{"formula": "HgTe", "sg": "P3221", "case": "interstitial H", "xc": "r²SCAN+rVV10 with HSE06 band edges", "transition level (-/+) above Ev [eV]": 0.81, "transition level (-/+) below Ec [eV]": 0.14}
{"formula": "C6H16Ag2Cl4N2(10-2) slab", "sg": "P21/c", "case": "top layer 2 H (out of 3 H), then C, H (out of 3 H) and Cl, from the bulk band edges", "xc": "HSE", "electron affinity (EA) [eV]": 2.38}